Calculated properties

ThIrPb (P-62m); r2SCAN+rVV10; mean density of states in a window of roughly ±0.2 eV centred on EF 0.226 states/eV per atom
Ta2PbS6 (C2/m); rev-vdW-DF2; mean density of states in a window of roughly ±0.2 eV centred on EF 0.256 states/eV per atom